Computed values

Calculations on Au2 Ti1 (I4/mmm, #139) (+1.2% shear strain between [100] and [001]) with TM yield a net moment of 0.13 μB per atom. With r2SCAN, we obtain for barium chromate(V) (Ba3Cr2O8) (R-3m, #166) (+0.75% biaxial strain in the (10-10) plane) a net moment of 0.15 μB per atom. Calculations on Nb1 S2 Se2 V1 (P-3m1, #164) (spins ferromagnetic) with optB86b-vdW yield a net moment of 0.12 μB per atom. With PBEsol, we obtain for Ag1 Cr2 Ni1 (P4/mmm, #123) a net moment of 0.00 μB per atom.